First-principles data

Q: What does r2SCAN meta-GGA give for an isolated sheet of Pb3GeSe4 (remark: doubtful: it includes the strain energy of another functional's geometry)?
A: The mixing enthalpy ΔH_mix with respect to GeSe and PbSe in the same 2D structure is 16.71 meV/atom.